DFT results

r2SCAN+D3(BJ) run on C₃H₆N₆O₅ (#14), P = 6 GPa finished: theoretical energy gap = 1.96 eV
LC-ωPBE run on SrSiNbVO8 (P3) finished: theoretical energy gap = 10.08 eV